| crystal | symmetry | case | method | remark | calculated minimum direct band gap [eV] |
|---|---|---|---|---|---|
| HfZrS₂Se₂ | - | 2D sheet, biaxially strained in plane by -2% | GLLB-SC | - | 1.151 |
| tetragonal Rb₂PtH₄ | I4/mmm, no. 139 | - | hybrid DFT (HSE06) | - | 3.769 |
| tetragonal Sr₂PH | P4/mmm, no. 123 | using the Sr₂AsH cell parameters | hybrid DFT (HSE06) | doubtful: the step to a band edge, which was taken from another method's bands, may not hold here | 1.303 |
| trigonal Mg₄S₂SeTe | P3m1, no. 156 | -4.5% (0001) biaxial strain, out-of-plane dimension fixed | GW (G₀W₀@PBE) | - | 2.474 |
| tetragonal RbPb₂I₅ | I4/mcm, no. 140 | +2.25% (110) biaxial strain | DFT (PBEsol) | - | 1.884 |
| trigonal Sn₂SSe₃ | P-3m1, no. 164 | uniaxial strain ε = -2% along [1-100] | HSE06@PBE | - | 1.452 |
| rhombohedral ZrGeSi₄N₈ | R3m, no. 160 | - | GFN1-xTB (tight binding) | - | 1.582 |
| WSO6 | I4/mmm | at 7.5 GPa | DFT (PBE) | - | 1.370 |